According to GGA-PBE, rhombohedral AlCuLi₂As₂ (R3m) has an average DOS within approximately ±0.2 eV of the Fermi level of 0.060 states/eV per atom. At the DFT-LDA level, rhombohedral ordered Sn₀.₁Si₀.₄Ge₀.₅ (R3m) (biaxially strained by -1% in the (0001) plane) (remark: doubtful) shows an average DOS within approximately ±0.2 eV of the Fermi level of 0.074 states/eV per atom. At the r2SCAN meta-GGA level, trigonal MoHfN₂ (P3̄m1) (biaxially strained by +0.8% in the (112̄0) plane) shows an average DOS within approximately ±0.2 eV of the Fermi level of 0.278 states/eV per atom, a mean Fermi speed of 3.888 10⁵ m/s, an E(ε) − E(0) of 2.790 meV atom⁻¹ and an avg. in-plane stress (+ = tension) of 5.240 GPa. According to r2SCAN+rVV10, rhombohedral CdGeP₂ (R3m) has an average DOS within approximately ±0.2 eV of the Fermi level of 0.223 states/eV per atom and a mean Fermi speed of 3.494 10⁵ m/s. At the r2SCAN meta-GGA level, κ-AlFe₃C (Pm3̄m) shows an average DOS within approximately ±0.2 eV of the Fermi level of 0.762 states/eV per atom, a spin polarisation in the vicinity of the Fermi level of -53.39 % and a largest single-site spin moment (m_max) of 2.109 μB. According to DFT-LDA, rhombohedral NiLaO₃ has an average DOS within approximately ±0.2 eV of the Fermi level of 0.387 states/eV per atom. According to GGA-PBEsol, D022 TaAl3 (I4/mmm) (-1% uniaxial strain along [110]) has an average DOS within approximately ±0.2 eV of the Fermi level of 0.155 states/eV per atom, a mean Fermi speed of 3.534 10⁵ m/s, an E(ε) − E(0) of 1.535 meV atom⁻¹ and a uniaxial tensile stress (negative in compression) of -3.221 GPa. When Fe (Im-3m) is measured, the ordered moment is 2.2 μB (bcc, for Fe, 0 K, neutron diffraction). At the RPBE level, Fe (Im-3m) (started as Fmmm) shows an average DOS within approximately ±0.2 eV of the Fermi level of 1.034 states/eV per atom, a mean Fermi speed of 3.580 10⁵ m/s, a spin polarisation in the vicinity of the Fermi level of 27.64 %, a largest single-site spin moment (m_max) of 2.366 μB and a structural energy difference ΔE relative to the bcc phase of 0.07 meV atom⁻¹. According to GGA-PBE, Ag2CuSn (P21/m) (+2.4% biaxial strain in the (001) plane, other dimensions held) (remark: doubtful: the k-mesh, or the interpolation on it, may be too coarse) has an average DOS within approximately ±0.2 eV of the Fermi level of 0.276 states/eV per atom. At the r2SCAN meta-GGA level, HfVN2 (P-6m2) (-1.2% biaxial strain in the (0001) plane) shows an average DOS within approximately ±0.2 eV of the Fermi level of 0.388 states/eV per atom, a mean Fermi speed of 3.388 10⁵ m/s, an E(ε) − E(0) of 5.948 meV atom⁻¹ and an avg. in-plane stress (+ = tension) of -7.845 GPa. At the DFT-LDA level, orthorhombic SnMgO₂I₂ (Pmm2) (lattice fixed to that of MgGeO₂I₂) shows an average DOS within approximately ±0.2 eV of the Fermi level of 0.266 states/eV per atom. According to GGA-PBE, rhombohedral Zr₂Hf₂C₃N (R3̄m) (biaxially strained by +1.2% in the (0001) plane) has an average DOS within approximately ±0.2 eV of the Fermi level of 0.168 states/eV per atom, an E(ε) − E(0) of 5.806 meV atom⁻¹ and an avg. in-plane stress (+ = tension) of 6.073 GPa. According to GGA-PBE, rhombohedral Pb₂NBr (R3̄m) (lattice fixed to that of Pb₂NI) has an average DOS within approximately ±0.2 eV of the Fermi level of 0.129 states/eV per atom. At the GFN1-xTB (tight binding) level, monoclinic PtNbS₄ (P2/m) shows an average DOS within approximately ±0.2 eV of the Fermi level of 0.897 states/eV per atom. According to GGA-PBEsol, monoclinic NiCo₅Ru (Cm) (uniaxial strain ∥ [010]: +2.4%) has an average DOS within approximately ±0.2 eV of the Fermi level of 1.473 states/eV per atom, a spin polarisation in the vicinity of the Fermi level of -39.54 % and a largest single-site spin moment (m_max) of 1.749 μB. At the DFT-LDA level, rhombohedral W₄HfC₅ (R3̄m) (remark: doubtful) shows an average DOS within approximately ±0.2 eV of the Fermi level of 0.415 states/eV per atom.